DFT results

Within r²SCAN, SrPdIn$_2$ in Cmcm, orthorhombic is found to have a highest mode slope of 5.4 cm-1/GPa, a highest mode Gruneisen parameter of 1.70, a least Gruneisen parameter of modes from 50 cm-1 of 0.6 and a bulk modulus of 48 GPa. ScWO$_4$ in Cmmm, orthorhombic was studied in r²SCAN+U, where its highest mode slope equals 5.0 cm-1/GPa, its highest mode Gruneisen parameter equals 1.27, its least Gruneisen parameter of modes from 50 cm-1 equals -5.7 and its bulk modulus equals 214 GPa. Within r²SCAN, Ba$_5$LaO$_6$ in C2/m, monoclinic is found to have a highest mode slope of 5.4 cm-1/GPa, a highest mode Gruneisen parameter of 1.17, a least Gruneisen parameter of modes from 50 cm-1 of 0.9 and a bulk modulus of 81 GPa. ordered Sc$_{0.125}$Al$_{0.875}$N in Cm, monoclinic was studied in r²SCAN, where its highest mode slope equals 4.1 cm-1/GPa, its highest mode Gruneisen parameter equals 1.06, its least Gruneisen parameter of modes from 50 cm-1 equals -0.57 and its bulk modulus equals 198 GPa. CdAlBiTe in R3m was studied in r²SCAN+rVV10, where its highest mode slope equals 7.2 cm-1/GPa, its highest mode Gruneisen parameter equals 1.06, its least Gruneisen parameter of modes from 50 cm-1 equals 0.9 and its bulk modulus equals 44 GPa. β1-NiZn in P4/mmm was studied in r²SCAN, where its highest mode slope equals 3.4 cm-1/GPa, its highest mode Gruneisen parameter equals 2.18, its least Gruneisen parameter of modes from 50 cm-1 equals 2.02 and its bulk modulus equals 170 GPa. Within r²SCAN, Lu$_3$RuO$_7$ in Amm2, orthorhombic is found to have a highest mode slope of 3.6 cm-1/GPa, a highest mode Gruneisen parameter of 0.61, a least Gruneisen parameter of modes from 50 cm-1 of -4.6 and a bulk modulus of 141 GPa. Within r²SCAN, Ba$_5$SrO$_6$ in C2/m, monoclinic is found to have a highest mode slope of 5.7 cm-1/GPa, a highest mode Gruneisen parameter of 1.11, a least Gruneisen parameter of modes from 50 cm-1 of 0.87 and a bulk modulus of 78 GPa.